DFT results

formula, symmetry, theory, bulk modulus [GPa]
V3SiC2, P63/mmc, r2SCAN, 237